Calculations on a KNa11Rh6F36(0001) slab (P321) with r²SCAN (remark: may be polar) yield a γ_surf of 0.3 J/m2.

Calculations on a Ba12Sr4Ca7GeMo8O48(011) slab (Cm) with r²SCAN (remark: may be polar) yield a γ_surf of 1.1 J/m2.

With r²SCAN, we obtain for a CaBe2N2(103) slab (I4/mcm) a γ_surf of 1.3 J/m2.

With r²SCAN, we obtain for a Ca12RhCu11As12(10-10) slab (P-62m) a γ_surf of 1.1 J/m2.